Compound & Space group & System & Functional & Remark & Electronic DOS in a window of about ±0.2 eV centered on the Fermi energy [states/eV per atom] \\
\hline
orthorhombic MoFeP(010) surface & #62 & 3.6 Å thick film & PBE & doubtful & 1.031 \\
ruthenium & - & (0001)-oriented slab, approximately 9 Å thick & PBE & - & 1.269 \\
rock salt scandium nitride(001) surface & #225 & 11.3 Å thick film & LDA (VWN) & - & 0.015 \\
orthorhombic ordered W$_{0.5}$Mo$_{0.5}$Ge$_{0.5}$Si$_{1.5}$ & #38 & - & vdW-DF-cx & - & 0.096 \\